Computed values

HfTi3C4 (space group Pmmm) by rev-vdW-DF2 → calculated bandgap energy 0.00 eV
Hf3TaSe7Te (space group P3m1) by HSE06 → calculated bandgap energy 0.00 eV